First-principles data

EuZnGeS₄ [Fddd, orthorhombic]; HSE06+D3; magnetic moment 0.50 Bohr magnetons per atom